{"compound": "L10 TaIr", "method": "DFT-LDA", "electronic DOS in a window of about ±0.2 eV centered on the Fermi energy [states/eV per atom]": 0.701, "Fermi velocity averaged over the Fermi surface [10⁵ m/s]": 6.674, "Hill-averaged shear modulus G_H [GPa]": 125.7, "isotropic Young's modulus in the Voigt–Reuss–Hill (VRH) scheme [GPa]": 333.9, "C11 [GPa]": 518.3, "C12 [GPa]": 178.9}
{"compound": "rock salt InAs", "system": "ε_[110] = -3%, uniaxial", "method": "r²SCAN+D3(BJ)", "electronic DOS in a window of about ±0.2 eV centered on the Fermi energy [states/eV per atom]": 0.509, "Fermi velocity averaged over the Fermi surface [10⁵ m/s]": 7.998, "applied uniaxial stress (σ > 0 for tension) [GPa]": -2.816}
{"compound": "orthorhombic NbRuRhCu", "space_group": "Pmmm", "method": "LDA (VWN)", "electronic DOS in a window of about ±0.2 eV centered on the Fermi energy [states/eV per atom]": 0.932, "Fermi velocity averaged over the Fermi surface [10⁵ m/s]": 2.762}
{"compound": "SnGe", "space_group": "Cm", "method": "HISS", "electronic DOS in a window of about ±0.2 eV centered on the Fermi energy [states/eV per atom]": 0.301, "Fermi velocity averaged over the Fermi surface [10⁵ m/s]": 6.795}
{"compound": "Heusler ZrCu2In", "system": "at p = 6 GPa", "method": "DFT-LDA", "electronic DOS in a window of about ±0.2 eV centered on the Fermi energy [states/eV per atom]": 0.306, "Fermi velocity averaged over the Fermi surface [10⁵ m/s]": 7.242}
{"compound": "HfAuCuIn", "space_group": "F-43m", "method": "HSE", "electronic DOS in a window of about ±0.2 eV centered on the Fermi energy [states/eV per atom]": 0.285, "Fermi velocity averaged over the Fermi surface [10⁵ m/s]": 8.369}
{"compound": "hexagonal TaAu3", "space_group": "P-6m2", "method": "HSE12s", "electronic DOS in a window of about ±0.2 eV centered on the Fermi energy [states/eV per atom]": 0.348, "Fermi velocity averaged over the Fermi surface [10⁵ m/s]": 7.027, "E − E(P4/mmm) [meV/atom]": 46.62}
{"compound": "orthorhombic Hf2TiAlC4", "space_group": "Pmmm", "method": "HSE", "electronic DOS in a window of about ±0.2 eV centered on the Fermi energy [states/eV per atom]": 0.259}